| Crystal | Space group | System | Theory | Remark | Result |
|---|---|---|---|---|---|
| wurtzite Al0.67Sc0.33N with Hf on 2.08% of the cation sites and C on 2.08% of the anion sites | - | stress-free, one quasi-random Al31Sc16HfCN47 cell, uniform polarization reversal through the layered hexagonal structure | LDA | the same calculation in r2SCAN+rVV10 missed its lab check; real films switch at far lower fields | intrinsic coercive field from max. dE/dP along the path, forward switching 7.9 MV/cm; theoretical intrinsic coercivity from the steepest slope of the polarization-reversal path, backward 6.9 MV/cm |
| 2H-aluminum nitride | - | Mg_Al-B_Al complex, charge +1, Cs symmetry, atom: the defect's B, with 3 N as neighbours | r²SCAN | - | single-atom spring constant k_max along the stiffest direction with all other atoms clamped 31.9 eV/Å²; on-site IFC (intermediate axis, other atoms fixed) 25.3 eV/Å²; on-site IFC (softest axis, other atoms fixed) 17.1 eV/Å² |
| BN | F-43m | Be on B's site next to a vacancy of N, charge +1, spin 1/2, about C3v symmetry, nucleus: B with 4 N at 1.52 to 1.59 Å, 2.58 Å from the atom with the most spin, mean of 6 alike | r2SCAN on HSE06 geometries | - | CQ(¹¹B) 0.55 MHz; spin density integrated over the atom's Voronoi cell 0.001 electrons |
| bare W(110) | - | N atom (bonded to 3 F, and to W of the surface) of intact adsorbed NF3, coverage 0.88 per nm² | r2SCAN+rVV10 | at best metastable, as a reacted form is lower | length of the shortest nitrogen–fluorine bond 1.39 angstrom; longest N–F bond length 1.40 angstrom; N(adsorbate)-W(surface) bond distance 2.31 angstrom; perpendicular height above the outermost heavy atom of the adsorbate-free substrate 2.4 angstrom |
| fluorinated monoclinic HfO2(001), with 7.6 bridging F per nm² | - | surface Hf atom (bonded to 4 O and 2 F, and to O of the adsorbate; 1.0 Å below the adsorbate-free surface's top heavy atom) beside intact adsorbed H2O2, coverage 0.95 per nm² | HSE06 ΔSCF on r2SCAN+rVV10 geometries | its lab check passed, but had no case like this; one of several forms of this termination; the surface is metastable, as it has a lower form; its calibration, in a metal, may not carry over; less sure for a transition metal in a compound | BE(Hf 4f7/2) relative to E_vac of the surface prior to adsorption (single-line experimental calibration) 22.82 eV |
| reaction Al(CH3CH(CH2)CH3)3* + CuCl* → Al(CH3CH(CH2)CH3)3Cl* + Cu* on Al/Cu-terminated η2-CuAl(001) (axes b < c < a) | - | - | r2SCAN+rVV10//rev-vdW-DF2 | this method puts whole depositions too far uphill; a pose with a barely broken bond is lower | surface reaction energy ΔE, each adsorbate in its own cell 0.49 eV |
| an Al vacancy near the interface of SiO2 on the polar faces of Al0.25Ga0.75N | - | 5.8 Å into the Al0.25Ga0.75N from interface 1, the metal face, (0001), of Al0.25Ga0.75N against SiO2, at a site bonded to 4 N | HSE06 | one site in one model; not converged with the cell's size; this method missed its lab check | thermodynamic charge-state transition energy (-1/-2) from the valence band top of Al0.25Ga0.75N 1.88 eV; EC − Et (-1/-2, Al0.25Ga0.75N) 1.84 eV; Et − Ev (-1/-2), a-SiO2 2.77 eV; CTL (-1/-2) depth below the a-SiO2 CBM 4.70 eV |
| Ag (silver) | Fm-3m, cubic | Be diffusing by the vacancy mechanism, substitutional on the Ag site, paired with V_Ag | optB86b-vdW on r2SCAN geometries | the same calculation in r2SCAN missed its lab check on differences between solutes | diffusion activation energy at the equilibrium vacancy concentration 1.23 eV; activation energy of diffusion at a fixed vacancy concentration 0.29 eV |
| hydroxylated α-cristobalite SiO2(101) (single silanols, 4.9 OH/nm²) | - | band of the Hf-Cl stretch of Cl bonded to Hf (mixed with the bend of OH bonded to C and Hf; one mode per cell) at the reacting site after the step O-HfCl3* + glycol → O-HfCl2(OCH2CH2OH)* + HCl (earlier: HfCl4 binds at O-H and loses Cl as HCl), slab model with a cell area of 1.6 nm² | rev-vdW-DF2 | not checked against measurements; the product may have lower forms; less sure, as it couples to atoms that were held | surface-normal component of the infrared intensity per cell 29 km/mol |
| wurtzite zinc oxide | - | S_O-S_O complex, charge +1, spin 1/2, about Cs symmetry, nucleus: Zn with 3 O at 1.94 to 1.95 Å and 1 S at 2.29 Å, 2.29 Å from the atom with the most spin, mean of 2 alike | r2SCAN on HSE06 geometries | this charge is never the stable one | eQV_zz/h (⁶⁷Zn) 17.1 MHz; spin density integrated over the atom's Voronoi cell 0.004 electrons |
| amorphous 1:3:2 indium-gallium-zinc oxide | - | Zn atom (bonded to 4 O; to 5 O without the defect; 2.16 Å from the defect) at an O vacancy holding one H (charge +1; as H on metal; the missing O was bonded to 2 Ga and 1 Zn; nearest metals Ga at 1.8 Å, Ga at 1.9 Å, Zn at 2.2 Å, Ga at 2.9 Å and Zn at 3.4 Å) | LAK on r2SCAN geometries | such values missed their lab check; a learned potential made the glass | ⁶⁷Zn quadrupole coupling constant (C_Q) 52.1 MHz |
| the reaction SiH2Cl2* → SiH2Cl* + Cl* on Ni/Si-terminated NiSi(111) precovered with 1.9 (Cp) per nm² | - | 1.54 nm² cell | RPBE//rev-vdW-DF2 | an adsorbed state may be short-lived; getting through the layer probably has a higher barrier; only an estimate, as no saddle converged; the reactant is unbound in this method, so this means little | ETS − EIS, with the adsorbed reactant as initial state 0.23 eV |
| the reactant complex of the gas-phase ligand exchange AlHCl2 + AlH3 → AlH2Cl + AlH2Cl | - | singlet | ωB97M-V//ωB97X-D3(BJ) | not checked against measurements | relative enthalpy at 298 K (vs. separated reactants) -118.7 kJ mol⁻¹ |
| reaction SiH2Cl2* → SiH2Cl* + Cl* on Si-terminated PtSi(011) (axes b < a < c) precovered with 6.3 Cl per nm² | - | periodic surface cell of 1.58 square nanometres | r2SCAN+rVV10//rev-vdW-DF2 | the same calculation in rev-vdW-DF2 missed its lab check on clean surfaces' barriers; the layer rearranges into a higher form than its reference, and a lower one may exist; the surface itself rearranges; the barrier may be too high, as the path starts above the reactants' lowest state | activation barrier for the back reaction starting from separately adsorbed products 1.63 eV |
| product complex of the gas-phase protolysis Rh(hfac)(CO)2 + H2O2 → Rh(OOH)(CO)2 + Hhfac | - | singlet; Hhfac: hexafluoroacetylacetone (enol), hfac: hexafluoroacetylacetonate | ωB97X-D3(BJ) | - | d(H–O) for the bond formed by the reaction 1.00 angstrom; H-O MBO (bond formed on reaction) 0.84 |
| β-Si3N4(0001) with 6.0 Cl and 6.0 NH per nm² | - | etch step (*N)2(*NH)SiCl + HF(g) → (*N)2SiClF + *NH2 (HF breaking the Si-N back bond (to *NH)), 1.50 nm² cell | r2SCAN+rVV10 | - | change in zero-point energy upon adsorption, before reaction 0.03 eV |